Computed values

a mean-field microkinetic model on rev-vdW-DF2 (worse than guessing on published processes) predicts that thermal ALD of NiSi on Ni/Si-terminated NiSi(111) using Ni(CO)4, Si2Cl6 and H2 in sequence (doses: 10 Pa for 2 s then 100 Pa for 10 s then 100 Pa for 10 s, with 5 s purges) (remark: this model missed its lab check; growth from the precursor alone may be false; the model has no sink for the precursor's carbon, so any that stays limits growth; unlimited, CVD-like growth from an endless supply of gas, off the film's composition, with solid C favoured) has a net Ni gain per ALD cycle at a substrate temperature of 300 °C of 0.91 atoms/nm², a net Si gain per ALD cycle at a substrate temperature of 300 °C of 0.00 atoms/nm², a net Ni gain per ALD cycle at a substrate temperature of 400 °C of 22 atoms/nm² and a net Si gain per ALD cycle at a substrate temperature of 400 °C of 0.00 atoms/nm².
one-shot HSE06 on r2SCAN+rVV10 orbitals and geometries gives an isolated slab with 5 metal-atom layers built from bulk ferroelectric Pca21 HfO2 in the (111) orientation (polar axis along c, 2 O replaced by NH on each surface per 45 Å² cell) (remark: not checked against measurements; sensitive to the arrangement of H) an ionization energy shift with respect to the bare film (referenced to the bulk band edge, average of both faces) of -1.33 eV.
ωB97M-V//ωB97X-D3(BJ) gives the gas-phase ion-pair formation e⁻ + GaF3(py) → GaF2(py)⁺ + F⁻ + e⁻ (py: pyridine) (remark: not checked against measurements) a thermochemical threshold at 0 K of 8.68 eV.
HSE06 on r2SCAN geometries gives an O atom (bonded to 2 In and 1 Zn; to 1 In, 1 Ga and 1 Zn without the defect; 2.91 Å from the defect) at an O vacancy holding one H (charge -1; as H on metal; the missing O was bonded to 1 In, 2 Ga and 1 Zn; nearest metals Zn at 1.8 Å, In at 2.2 Å, Ga at 2.4 Å, Ga at 3.1 Å and Zn at 3.4 Å) in amorphous mixed oxide of indium, gallium and zinc in the atomic proportions 1:2:1 (remark: such values missed their lab check; a learned potential made the glass; it may ionize in a larger cell; metals trap two of the electrons, and in HSE06 such forms are almost never as stable as charge +1) a ¹⁷O C_Q of 3.45 MHz.
transition-state theory on HSE06-D3(BJ)//r2SCAN+rVV10 predicts that the reaction O-H* + MoCl5 → O-MoCl4* + HCl at a full inhibitor layer of bis(dimethylamino)dimethylsilane (bound by SiMe2(NMe2)2 + H* → SiC4H12N* + C2H7N; 3.1 per nm²), less one molecule per cell, on amorphous Ta2O5 with 4.7 OH/nm² (lateral cell area 1.27 nm², under 10 Pa of gas) (remark: not checked against measurements; an unconfirmed saddle; one patch of a glass that a learned potential made; other bonds change too; the adsorbed precursor is ionized, so this holds only at about one per cell; the slab has a lower form; with estimated vibrations) has an Arrhenius activation energy of the surface reaction starting from the adsorbed state at 400 °C of 0.16 eV and a log k (base 10, k in s⁻¹) for the surface reaction from the adsorbed state at 400 °C of 10.2.
PBE0-D3(BJ)//ωB97X-D3(BJ) gives gaseous B(SiH3)3 (name: tris(silyl)borane) (remark: not checked against measurements) an IE_v of 9.68 eV, an IP_ad (cation rearranges during geometry optimization) of 8.49 eV, an electron affinity at the fixed neutral geometry of 1.66 eV, an adiabatic electron affinity (EA_a) of 2.07 eV and an anion vertical detachment energy of 2.37 eV.
LDA predicts that polar orthorhombic Hf0.5Zr0.5O2 (space group 29) with cation-site Sr at 3.12% and compensating O vacancies on 1.56% of the O sublattice (coherently strained (111) film, +3% biaxial, disorder represented by one Zr16Hf15SrO63 quasirandom cell, single ferroelectric domain, 1-axis long, 3-axis parallel to the fluorite-referenced polarization) (remark: not checked against measurements) has an elastic stiffness coefficient c11 (Voigt notation) of 289 GPa, an elastic stiffness coefficient c22 (Voigt notation) of 369 GPa, an elastic stiffness coefficient c33 (Voigt notation) of 372 GPa, an elastic stiffness coefficient c23 (Voigt notation) of 118 GPa, an elastic stiffness coefficient c13 (Voigt notation) of 90 GPa and an elastic stiffness coefficient c12 (Voigt notation) of 115 GPa.
PBEsol gives vacancy-assisted diffusion of substitutional Ta on Ru sites in hcp Ru (path: the lowest for long-range travel) (remark: a rival form or path lies close; this method missed its lab check) a lowest principal component of the activation elastic dipole tensor, transition state minus the orientation average of the ground state (positive if the crystal expands) of 0.5 eV, an intermediate principal value of the saddle-point elastic dipole tensor relative to the orientation-averaged ground state (positive = expansive) of 6.5 eV and a highest principal value of the activation elastic dipole tensor (saddle point minus orientation-averaged ground state, positive for expansion) of 11.0 eV.
B2GP-PLYP-D3(BJ)//ωB97X-D3(BJ) gives the gas-phase dissociation BH(NEtMe) → B(NEtMe) + H (remark: not checked against measurements) a D_0 of 3.01 eV.
rev-vdW-DF2 predicts that PH3 on the bare molybdenum (110) surface (0.89 intact molecules per nm²) (remark: at best metastable, as a reacted form is lower in r2SCAN+rVV10) has a closest bonding distance of adsorbate P to surface Mo of 2.88 angstrom.
rev-vdW-DF2//r2SCAN+rVV10 predicts that the reaction O-H* + SiH3(NSi2H6) → O-SiH3* + disilazane on model SiOCH: methylated a-SiO2, 2.8 Si-CH3 nm⁻², 1.4 OH nm⁻² (supercell area of 1.45 nm²) (remark: r2SCAN+rVV10 missed its lab check on barriers; one patch of a glass that a learned potential made; the slab may have a lower form) has a surface reaction barrier starting from the adsorbed state of 0.92 eV and an ETS − E(separated reactants) of 0.38 eV.
harmonic transition-state theory on optB88-vdW//rev-vdW-DF2 gives the PF(a) → F(a) + P(a) dissociation step on the Si-terminated Mo3Si(110) facet (remark: the same calculation in rev-vdW-DF2 missed its lab check on barriers) a log10 of the forward rate constant in s⁻¹ at 200 °C of 12.7, a log10 of the forward rate constant in s⁻¹ at 300 °C of 12.7, a log10 of the forward rate constant in s⁻¹ at 400 °C of 12.7 and a log10 kb (s⁻¹ per site, unit coverages) at 300 °C of 1.1.
ωB97M-V//ωB97X-D3(BJ) predicts that the CF2CFO + F channel of gas-phase CF3COF dissociation (parent molecule: trifluoroacetyl fluoride) (remark: not checked against measurements) has a D_0 of 4.92 eV.
r2SCAN+rVV10 gives a surface N atom (bonded to 3 Al, and to Al of the adsorbate; 1.7 Å below the adsorbate-free surface's top heavy atom) beside the adsorbed product of the step N-H* + AlMe3 → N-AlMe2* + CH4 on (NH2 + H)/AlN(10-10) (one Al-NH2 bond per top Al, one N-H bond per top N) (adsorption density 1.08 nm⁻²) (remark: the product may have lower forms) a shortest N-Al bond distance of 1.88 angstrom, a d_max(N–Al) of 1.90 angstrom and a distance from surface N to the bonded Al atom of the adsorbate of 1.94 angstrom.
LAK on r2SCAN geometries predicts that an O atom (neighbours Ga at 1.85 Å (which has 5 O), In at 2.09 Å (6 O), In at 2.11 Å (5 O); 2.78 Å from the defect) at an O vacancy holding two H (charge 0; as two H on metals; the missing O was bonded to 2 In and 2 Zn; nearest metals Zn at 1.8 Å, Zn at 2.0 Å, In at 2.2 Å, Ga at 3.4 Å and Ga at 3.5 Å) in a-InGaZnO4 model prepared by cooling at 270 K/ps (remark: such values missed their lab check; a learned potential made the glass; includes a lasting rearrangement of the glass) has a ¹⁷O C_Q of 5.48 MHz and an asymmetry parameter of the nuclear quadrupole interaction of 0.23.
ωB97M-V/SMD//B3LYP-D4 predicts that the reaction in water of the NH2O⁻ anion with the silicon nitride model compound SiF3-N(SiH3)2 to break the Si–N bond (with 3 extra explicit water molecules and 1 M etchant, via an associative route) (remark: this method missed its lab check; no saddle was found, so a constrained structure stands in for it; in ωB97M-V/SMD it lies below a neighboring minimum, so is no barrier from that side) has a ΔG of TS1 for Si-N bond formation at 25 °C with respect to the separate reactants of 31.0 kJ/mol.
r2SCAN gives an In atom (bonded to 6 O; 3.01 Å from the defect) at an O vacancy holding one H (charge -1; as H on metal; the missing O was bonded to 4 In; nearest metals Ga at 1.6 Å, In at 2.2 Å, In at 2.3 Å, In at 2.6 Å and In at 3.7 Å) in amorphous ternary oxide containing indium and gallium in a mole ratio of 3 to 1 (remark: not checked against measurements; a learned potential made the glass; it may ionize in a larger cell; metals trap two of the electrons, and in HSE06 such forms are almost never as stable as charge +1; without the cell's charged background, about 0.2 eV higher per unit of positive charge; with the core hole its sign may differ) a ΔEB(In 1s, initial state) with respect to the pristine-film In average of -0.16 eV and an initial-state contribution to the In 1s binding energy shift, referenced to the same atom with no defect present of -0.28 eV.
LC-ωPBE-D3(BJ)/SMD//B3LYP-D4 predicts that the aqueous oxidation of the In-As bond of In(OH)2(H2O)-AsH2 (a cluster model of InAs) by H2O2 with H3O⁺ (3 further explicit waters, etchant at 1 mol/L, its parts already together, an alternative to the lowest path found, multistep oxidation) (remark: this method missed its lab check; the vibrations don't confirm a saddle; the metal has fewer neighbors than in many solids, so may react far more easily than its film; the metal may hold too few waters; ωB97M-V's barriers on metals are below measured ones) has a ΔG‡(25 °C, largest rise from reactants or any earlier minimum) of 142.0 kJ/mol.
optB88-vdW//r2SCAN+rVV10 predicts that bis(ethylcyclopentadienyl)ruthenium adsorbed on a full inhibitor layer of chlorotrimethylsilane (bound by SiMe3Cl → SiC3H9* + Cl*; 2.2 per nm²) on TiN(100) (clean surface) (supercell area of 1.78 nm²) (remark: not checked against measurements) has a molecular adsorption energy (negative if bound) of -1.00 eV.
HSE06+D3(BJ)//r2SCAN+rVV10 predicts that a 4-atom Cu cluster on the bare GaN(10-10) surface (lowest-energy structure found, unreacted with the surface) (remark: the same calculation in r2SCAN+rVV10 missed its lab check; the flat form isn't level) has a binding energy per atom relative to isolated adatoms (positive = bound) of 0.58 eV, an Eb = (E_slab + n E_atom − E_cluster/slab)/n of 2.73 eV and a binding energy relative to separate adsorbed clusters of 2 and 2 atoms (positive if bound) of 0.67 eV.
harmonic transition-state theory on optB88-vdW//rev-vdW-DF2 gives the dissociation of adsorbed CCHCHCHC to adsorbed CHCHCHC and C on the Rh(111) surface with atomic nitrogen preadsorbed at a coverage of 4.0 nm⁻² (A = 1.01 nm²) (remark: the same calculation in rev-vdW-DF2 missed its lab check on clean surfaces' barriers) a log10 of the forward rate constant in s⁻¹ at 200 °C of -6.4, a log10 of the forward rate constant in s⁻¹ at 300 °C of -3.1 and a log10 of the forward rate constant in s⁻¹ at 400 °C of -0.7.
detailed balance with unit sticking on rev-vdW-DF2 gives Ni(tmeda)Cl2 adsorbed on Ni(111) (tmeda: tetramethylethylenediamine) (remark: this method missed its lab check on binding energies; some starts fell apart, so it may be short-lived) a log10 k_des (s⁻¹) at 200 °C of -6.3, a log10 k_des (s⁻¹) at 300 °C of -2.4 and a log10 k_des (s⁻¹) at 400 °C of 0.4.
transition-state theory on r2SCAN+rVV10 gives the etch step (*N)3Si(NH2) + HF(g) + H2O(g) → (*N)2SiF(NH2) + *NH + H2O(g) (HF breaking the Si-N back bond, with H2O as the proton's relay) on amorphous Si3N4 with NH2 and NH surface densities of 4.3 and 4.3 nm⁻² (at the Si atom initially coordinated to four N atoms at 1.72, 1.75, 1.77 and 1.77 Å, breaking the 1.77 Å bond, 1.16 nm² supercell) (remark: this method missed its lab check on barriers; a lower path may exist; its edge-sharing tetrahedra may be unusually reactive; one patch of a glass that a learned potential made; one site of one small amorphous model; the surface is metastable, as it has a lower form) a common logarithm of the rate coefficient in s⁻¹ for crossing the barrier from the adsorbed state at 25 °C of -15.7, a common logarithm of the rate coefficient in s⁻¹ for crossing the barrier from the adsorbed state at 250 °C of -3.2 and a common logarithm of the rate coefficient in s⁻¹ for crossing the barrier from the adsorbed state at 600 °C of 3.5.
HSE06 gives the point defect Fe(Ti) in anatase TiO2 (q = -1, S = 5/2, near-D2d symmetry) a total spin-up minus spin-down population of the Fe atoms of 4.28 electrons, a total spin-up minus spin-down population of the O atoms of 0.62 electrons and a total spin-up minus spin-down population of the Ti atoms of 0.10 electrons.
transition-state theory on r2SCAN+rVV10 (no better than guessing on published processes) predicts that the initial uptake of Mo(CO)6 with no inhibitor on H-passivated Si(100)-2×1 surface (one H per dimer atom) relative to amorphous SiO2 with 4.1 OH groups per nm² (precursor partial pressure 10 Pa) (remark: this method missed its lab check on sticking probabilities; first steps on ideal surfaces, not a film's selectivity; one patch of a glass that a learned potential made; the slab has a lower form; this approach missed its lab check on selectivity) has a log10(uptake rate on H-terminated Si / uptake rate on SiO2) at 150 °C of -6.5, a log10(uptake rate on H-terminated Si / uptake rate on SiO2) at 250 °C of -5.0 and a log10(uptake rate on H-terminated Si / uptake rate on SiO2) at 350 °C of -4.0.
PBE0-D3(BJ) on r2SCAN+rVV10 geometries gives the reaction Si-N + NH3 → Si-NH2 + H-N of one molecule with one Si-N bond in glassy Hf2Si2O5N2 (one 1.78 Å Si-N bond singled out for a low TS, attacked Si center bearing 2 O and 2 N, outgoing N attached to 1 Si and 3 Hf with its other bonds 98°, 112° and 136° from the one that breaks) (remark: barely checked against measurements; a learned potential made the glass; other bonds change too; probably about 0.2 eV too low, to judge by coupled cluster on molecules; the search is unsure in glasses with a metal; the highest of 2 saddles; includes the molecule's move from another atom, where it may react more easily; a higher saddle may lie on the way) an Ea (from the molecule's lowest state next to the bond) of 0.28 eV.
PBE0-D3(BJ) on r2SCAN+rVV10 geometries predicts that the reaction Al-O + HF → Al-F + H-O of one molecule with one Al-O bond in glassy HfAl2O5 (for one representative 1.74 Å Al–O bond, attacked Al coordinated by 4 O, leaving O by 3 Al, at 111° and 133° to the breaking bond) (remark: the same calculation in r2SCAN+rVV10 missed its lab check on reaction energies; a learned potential made the glass; other bonds change too; the search is unsure in glasses with a metal; the molecule splits at another bond first; the attacked bond doesn't fully break) has an energy change on reaction, starting from the free gas and the gas-free glass (negative when favoured) of -0.21 eV.
r2SCAN with half a core hole predicts that an O atom (of a hydroxyl; neighbours Ga at 1.96 Å (which has 4 O), In at 2.28 Å (5 O), In at 2.35 Å (5 O); H at 0.972 Å; 0.97 Å from the defect) at interstitial H (charge +1; as a hydroxyl; nearest metals Ga at 2.4 Å, In at 2.7 Å, In at 2.7 Å, Ga at 2.9 Å and Ga at 3.1 Å) in amorphous In-Ga-Zn oxide (In:Ga:Zn = 4:1:1) (remark: such values missed their lab check; a learned potential made the glass) has a chemical shift of the O K absorption edge onset vs. the same atom with the defect absent of 2.44 eV and an O K-edge XAS spectral centroid relative to that of the same atom in the absence of the defect of 1.23 eV.
RPBE on r2SCAN geometries predicts that amorphous Cu50Ta50 with one added Si atom (initially placed in the largest voids and relaxed, averaged over sites) (remark: not checked against measurements; a learned potential made the glass; other atoms move most in some hops) has a formation energy of the saddle-point configuration of the lowest-barrier hop, with μ_Si = E(bulk Si) of 0.17 eV.
r2SCAN+rVV10 predicts that an M-phase (P21/c) Hf0.5Zr0.5O2 (111) film with 5 layers of metal ions and vacuum on both sides (ordering: alternating Hf/Zr planes, surface substitution: O → 2 Cl, substitutions per face per cell: 1, cell area: 49 Å²) (remark: not checked against measurements) has an interlayer spacing between cation layers 1 and 2 (numbered from the surface, averaged over both faces) of 2.827 angstrom and an interlayer spacing between cation layers 2 and 3 (numbered from the surface, averaged over both faces) of 2.822 angstrom.
LAK on r2SCAN geometries predicts that a Zn atom (bonded to 5 O at 1.98 to 2.21 Å) in amorphous ternary oxide containing indium and zinc in a mole ratio of 1 to 5 (quenched, defect-free, sample ID 1) (remark: such values missed their lab check; a learned potential made the glass; the sign means little, as η is near 1) has a QCC C_Q for Zn-67 of -20.9 MHz.
optB86b-vdW predicts that an antiparallel bilayer of boron phosphide on MoS2 midway between AbA Ba and AbA Cb stacking (sites lettered from the bottom, anions in capitals, strained to a common lattice) (remark: not checked against measurements) has a potential step (top vacuum minus bottom vacuum) of 212.6 mV.